zinc blende AlAs, nearest-neighbor Si_Al–Te_As pair, defect charge 0, point group C3v by r2SCAN -> mean distance from Si to 3 As neighbours (for the defect's Si, 64-site cell, one k-point) 2.408 Å, net spin moment 0 μB